DFT results

the copper sulfide Cu₃S₂ (R32, rhombohedral) was studied in TM (remark: doubtful: the average over energy may be far from the value at the Fermi level itself, and can even change the other way), where its density of states within about 0.2 eV of the Fermi energy equals 0.963 states/eV per atom.